formula	symmetry	theory	Poisson's ratio (Hill average)	longitudinal speed of sound in a polycrystal [km/s]	transverse speed of sound in a polycrystal [km/s]	elastic Debye temperature [K]	measured
cubic silver antimonate	Fd3̄m, no. 227	r2SCAN meta-GGA	0.285	6.050	3.315	461.0	-
rock-salt indium nitride	-	GGA-PBE	0.255	5.885	3.375	474.2	InN (P63mc): Debye temperature = 660 K (298 K)